Within r2SCAN+rVV10, BaMgP (P4/nmm) is found to have a Ba-site V_zz of -5.39 ×10²¹ V/m², an asymmetry parameter η of the Ba EFG tensor of 0.00, a magnitude of the Ba quadrupole coupling constant of 30.8 MHz, a highest Ba NQR frequency of 15.4 MHz, a Mg-site V_zz of 0.24 ×10²¹ V/m² and an asymmetry parameter η of the Mg EFG tensor of 0.00.
La6Pd2N (P21/c) was studied in DFT (r2SCAN), where its N-site V_zz equals -0.49 ×10²¹ V/m², its asymmetry parameter η of the N EFG tensor equals 0.66, its magnitude of the N quadrupole coupling constant equals 0.241 MHz and its highest N NQR frequency equals 0.220 MHz.
Within DFT (r2SCAN), AlZn6AuBa2 (C2/m) is found to have a Ba-site V_zz of -5.44 ×10²¹ V/m², an asymmetry parameter η of the Ba EFG tensor of 0.32, a magnitude of the Ba quadrupole coupling constant of 31.1 MHz, a highest Ba NQR frequency of 15.8 MHz, an Al-site V_zz of 0.73 ×10²¹ V/m² and an asymmetry parameter η of the Al EFG tensor of 0.02.
Pd2AuZn5 (I4/mmm) was studied in DFT (r2SCAN), where its Pd-site V_zz equals 6.23 ×10²¹ V/m², its asymmetry parameter η of the Pd EFG tensor equals 0.00, its magnitude of the Pd quadrupole coupling constant equals 99.5 MHz and its highest Pd NQR frequency equals 29.8 MHz.
Within DFT (r2SCAN), RhAg2KF6 (R-3) is found to have a Rh-site V_zz of -0.57 ×10²¹ V/m², an asymmetry parameter η of the Rh EFG tensor of 0.00, a F-site V_zz of 13.2 ×10²¹ V/m² and an asymmetry parameter η of the F EFG tensor of 0.19.
Tl5At2Br3 (C2/m) was studied in r2SCAN+rVV10, where its At-site V_zz equals -4.78 ×10²¹ V/m² and its asymmetry parameter η of the At EFG tensor equals 0.16.
Within r2SCAN+U, AmFeSr2O6 (Fm-3m) is found to have a Sr-site V_zz of 0.00 ×10²¹ V/m², a Fe-site V_zz of 0.00 ×10²¹ V/m², an Am-site V_zz of 0.00 ×10²¹ V/m², an O-site V_zz of 5.39 ×10²¹ V/m², an asymmetry parameter η of the O EFG tensor of 0.00 and a magnitude of the O quadrupole coupling constant of 3.34 MHz.
Within DFT (r2SCAN), SnZnPd6Ba2 (C2/m) is found to have a Ba-site V_zz of 1.56 ×10²¹ V/m², an asymmetry parameter η of the Ba EFG tensor of 0.08, a magnitude of the Ba quadrupole coupling constant of 8.90 MHz, a highest Ba NQR frequency of 4.45 MHz, a Zn-site V_zz of -9.80 ×10²¹ V/m² and an asymmetry parameter η of the Zn EFG tensor of 0.18.
LaNi5Ge2 (Immm) was studied in DFT (r2SCAN), where its La-site V_zz equals -6.64 ×10²¹ V/m², its asymmetry parameter η of the La EFG tensor equals 0.52, its magnitude of the La quadrupole coupling constant equals 33.1 MHz, its highest La NQR frequency equals 6.89 MHz, its Ge-site V_zz equals 5.44 ×10²¹ V/m² and its asymmetry parameter η of the Ge EFG tensor equals 0.72.
Within DFT (r2SCAN), Zn2TlRb2F7 (I4/mmm) is found to have a Rb-site V_zz of -0.55 ×10²¹ V/m², an asymmetry parameter η of the Rb EFG tensor of 0.00, a magnitude of the Rb quadrupole coupling constant of 1.77 MHz, a highest Rb NQR frequency of 0.884 MHz, a Tl-site V_zz of 0.46 ×10²¹ V/m² and an asymmetry parameter η of the Tl EFG tensor of 0.00.
Within r2SCAN+rVV10, Np3CrRb3Se8 (R-3m) is found to have a Rb-site V_zz of -6.11 ×10²¹ V/m², an asymmetry parameter η of the Rb EFG tensor of 0.21, a magnitude of the Rb quadrupole coupling constant of 19.7 MHz, a highest Rb NQR frequency of 9.93 MHz, a Cr-site V_zz of -0.97 ×10²¹ V/m² and an asymmetry parameter η of the Cr EFG tensor of 0.00.
Ga3Cu2La2 (C2/m) was studied in DFT (r2SCAN), where its La-site V_zz equals 6.47 ×10²¹ V/m², its asymmetry parameter η of the La EFG tensor equals 0.58, its magnitude of the La quadrupole coupling constant equals 32.2 MHz, its highest La NQR frequency equals 6.66 MHz, its Cu-site V_zz equals -1.51 ×10²¹ V/m² and its asymmetry parameter η of the Cu EFG tensor equals 0.30.